{"formula": "SnGe₄O(AsO₄)₆", "sg": "R-3", "xc": "r2SCAN+rVV10", "m*_DOS,e [m_0]": 0.46, "DOS effective mass m_d* for holes [m_0]": 6.30, "minimum interband spacing to the next-higher band over near-edge electron states [eV]": 1.64, "minimum directional electron effective mass [m_0]": 0.47, "maximum directional electron effective mass [m_0]": 0.48, "abs(E_c↑ − E_c↓) [eV]": 0.00}
{"formula": "AlGeAsO₆", "sg": "P4₂nm", "xc": "r2SCAN+rVV10", "m*_DOS,e [m_0]": 0.35, "DOS effective mass m_d* for holes [m_0]": 1.37, "minimum interband spacing to the next-higher band over near-edge electron states [eV]": 1.42, "minimum directional electron effective mass [m_0]": 0.33, "maximum directional electron effective mass [m_0]": 0.38, "abs(E_c↑ − E_c↓) [eV]": 0.00}
{"formula": "GaAl₃Ge₄As₄O₂₄", "sg": "Cmm2", "xc": "r2SCAN+rVV10", "m*_DOS,e [m_0]": 0.34, "DOS effective mass m_d* for holes [m_0]": 1.43, "minimum interband spacing to the next-higher band over near-edge electron states [eV]": 0.73, "minimum directional electron effective mass [m_0]": 0.33, "maximum directional electron effective mass [m_0]": 0.36, "abs(E_c↑ − E_c↓) [eV]": 0.00}
{"formula": "BaCa₂O₃", "sg": "P-3m1", "xc": "DFT-r2SCAN", "m*_DOS,e [m_0]": 1.46, "DOS effective mass m_d* for holes [m_0]": 1.62, "minimum interband spacing to the next-higher band over near-edge electron states [eV]": 2.39, "minimum directional electron effective mass [m_0]": 0.51, "maximum directional electron effective mass [m_0]": 1.00, "abs(E_c↑ − E_c↓) [eV]": 0.00}
{"formula": "Cd₃Te₂Se", "sg": "Cc", "xc": "r2SCAN+rVV10", "m*_DOS,e [m_0]": 0.09, "DOS effective mass m_d* for holes [m_0]": 1.17, "minimum interband spacing to the next-higher band over near-edge electron states [eV]": 1.16, "minimum directional electron effective mass [m_0]": 0.10, "maximum directional electron effective mass [m_0]": 0.10, "abs(E_c↑ − E_c↓) [eV]": 0.00}
{"formula": "MgBe₃S₄", "sg": "I-42m", "xc": "a calculation of effective masses (r2SCAN on HSE06's structure, without spin-orbit coupling)", "m*_DOS,e [m_0]": 0.44, "DOS effective mass m_d* for holes [m_0]": 2.01, "average hole effective mass [m_0]": 0.93, "minimum interband spacing to the next-higher band over near-edge electron states [eV]": 1.70, "minimum directional electron effective mass [m_0]": 0.36, "maximum directional electron effective mass [m_0]": 0.65}
{"formula": "TiO₂ (titanium(IV) oxide)", "sg": "Pbcn", "xc": "r2SCAN, at 300 K", "m*_DOS,e [m_0]": 2.12, "DOS effective mass m_d* for holes [m_0]": 6.31}
{"formula": "Li₂GaBS₄", "sg": "I-4", "xc": "a calculation of effective masses (r2SCAN on HSE06's structure, without spin-orbit coupling)", "m*_DOS,e [m_0]": 0.47, "DOS effective mass m_d* for holes [m_0]": 0.76, "average hole effective mass [m_0]": 0.80, "minimum interband spacing to the next-higher band over near-edge electron states [eV]": 0.77, "minimum directional electron effective mass [m_0]": 0.41, "maximum directional electron effective mass [m_0]": 0.51}